Calculated properties

Task: estimate the PBE result for EuBi2O4Br (space group P4/mmm) (under biaxial strain of +2.4% in the (001) plane, other dimensions fixed).
Answer: largest on-site spin moment 6.021 Bohr magnetons, strain energy 12.75 meV per atom and average in-plane stress (σxx + σyy)/2 (tensile > 0) 4.675 GPa